- amorphous In-Zn-O with In:Zn = 2:1, O atom (bonded to 3 In and 1 Zn at 1.96 to 2.30 Å), defect-free, quenched sample 5: HSE06 on r2SCAN geometries (remark: such values missed their lab check; a learned potential made the glass; the sign means little, as η is near 1) ¹⁷O NMR quadrupolar coupling parameter C_Q 1.81 MHz
- amorphous In-Zn-O with In:Zn = 5:1, O atom (bonded to 3 In at 2.09 to 2.15 Å), defect-free, quenched sample 4: HSE06 on r2SCAN geometries (remark: such values missed their lab check; a learned potential made the glass) ¹⁷O NMR quadrupolar coupling parameter C_Q 5.66 MHz
- amorphous In-Ga-Zn oxide (In:Ga:Zn = 1:3:6), O atom (bonded to 1 Ga and 3 Zn; 3.49 Å from the defect) at interstitial H (charge -1; as a hydroxyl; nearest metals Ga at 2.5 Å, Zn at 2.5 Å, In at 3.0 Å, In at 3.0 Å and Ga at 3.0 Å): HSE06 on r2SCAN geometries (remark: such values missed their lab check; a learned potential made the glass; it may ionize in a larger cell; metals trap two of the electrons, and in HSE06 such forms are almost never as stable as charge +1) ¹⁷O NMR quadrupolar coupling parameter C_Q -2.69 MHz
- amorphous Ga2O3 (a-Ga2O3), O atom (bonded to 3 Ga at 1.82 to 1.95 Å), defect-free, quenched sample 6: HSE06 on r2SCAN geometries (remark: such values missed their lab check; a learned potential made the glass) ¹⁷O NMR quadrupolar coupling parameter C_Q 4.80 MHz
- amorphous In-Ga-O with In:Ga = 3:1, O atom (bonded to 3 In and 1 Ga; 3.95 Å from the defect) at interstitial H (charge +1; as a hydroxyl; nearest metals In at 2.7 Å, In at 2.7 Å, In at 2.8 Å, In at 2.9 Å and In at 3.0 Å): r2SCAN (remark: such values missed their lab check; a learned potential made the glass; includes a lasting rearrangement of the glass) ¹⁷O NMR quadrupolar coupling parameter C_Q -0.83 MHz, ηQ 0.41
- amorphous In-Ga-Zn-O (In:Ga:Zn = 4:1:1), O atom (bonded to 3 In at 2.00 to 2.15 Å), defect-free, quenched sample 7: r2SCAN (remark: such values missed their lab check; a learned potential made the glass) ¹⁷O NMR quadrupolar coupling parameter C_Q 3.91 MHz, ηQ 0.48
- amorphous In-Ga-O with In:Ga = 1:2, O atom (bonded to 1 In and 2 Ga; 2.78 Å from the defect) at an O vacancy (charge 0; the missing O was bonded to 3 In and 1 Ga; nearest metals In at 1.7 Å, Ga at 2.1 Å, In at 2.3 Å, In at 2.4 Å and Ga at 3.0 Å): LAK on r2SCAN geometries (remark: such values missed their lab check; a learned potential made the glass; the sign means little, as η is near 1) ¹⁷O NMR quadrupolar coupling parameter C_Q -3.98 MHz
- amorphous In-Ga-O with In:Ga = 1:5, O atom (bonded to 2 In and 2 Ga; 3.71 Å from the defect) at interstitial H (charge -1; as H on metal; nearest metals Ga at 1.5 Å, In at 2.2 Å, Ga at 2.7 Å, Ga at 3.1 Å and Ga at 3.2 Å): r2SCAN (remark: such values missed their lab check; a learned potential made the glass; usually not the lowest form at this charge) ¹⁷O NMR quadrupolar coupling parameter C_Q -1.75 MHz, ηQ 0.61
- amorphous Ga-Zn-O with Ga:Zn = 1:5, O atom (bonded to 3 Zn; 3.07 Å from the defect) at an O vacancy with one H 2.5 Å away (charge -1; as H on metal; the missing O was bonded to 1 Ga and 3 Zn; the metals nearest to the vacant site are Ga at 1.6 Å, Zn at 1.6 Å, Zn at 1.7 Å, Zn at 2.5 Å and Ga at 3.2 Å): LAK on r2SCAN geometries (remark: such values missed their lab check; a learned potential made the glass; metals trap two of the electrons, and in HSE06 such forms are almost never as stable as charge +1) ¹⁷O NMR quadrupolar coupling parameter C_Q 4.01 MHz
- amorphous In-Ga-Zn-O (In:Ga:Zn = 3:2:1), O atom (neighbours Ga at 1.93 Å (which has 4 O), Zn at 1.97 Å (4 O), Ga at 2.00 Å (4 O), In at 2.21 Å (5 O); 2.47 Å from the defect) at an O vacancy (charge +2; the missing O was bonded to 2 In, 1 Ga and 1 Zn; nearest metals Ga at 2.0 Å, In at 2.1 Å, Zn at 2.2 Å, In at 2.2 Å and In at 3.4 Å): LAK on r2SCAN geometries (remark: such values missed their lab check; a learned potential made the glass) ¹⁷O NMR quadrupolar coupling parameter C_Q 1.76 MHz, ηQ 0.74
- amorphous In-Ga-Zn-O (In:Ga:Zn = 1:1:2), O atom (bonded to 3 In and 1 Zn; 2.66 Å from the defect) at an O vacancy holding one H (charge +1; as H on metal; the missing O was bonded to 1 In, 1 Ga and 2 Zn; nearest metals Ga at 1.8 Å, Zn at 2.2 Å, In at 2.5 Å, Zn at 2.9 Å and Ga at 3.2 Å): LAK on r2SCAN geometries (remark: such values missed their lab check; a learned potential made the glass; the sign means little, as η is near 1) ¹⁷O NMR quadrupolar coupling parameter C_Q 1.69 MHz
- amorphous In-Ga-Zn-O (In:Ga:Zn = 2:3:1), O atom (bonded to 1 In, 2 Ga and 1 Zn; 3.40 Å from the defect) at interstitial H (charge +1; as a hydroxyl; nearest metals Ga at 2.6 Å, Ga at 2.6 Å, In at 2.7 Å, Zn at 2.8 Å and Ga at 2.8 Å): r2SCAN (remark: such values missed their lab check; a learned potential made the glass; includes a lasting rearrangement of the glass) ¹⁷O NMR quadrupolar coupling parameter C_Q 2.23 MHz, ηQ 0.77